Computed values

SiCl4 adsorbed on the Si-terminated TaSi2(10-12) surface by rev-vdW-DF2 (remark: this method missed its lab check) -> adsorbate binding energy (negative = attractive) -0.41 eV, ΔE_form with HCl, SiH4 and H2 gases as the energy reference -3.57 eV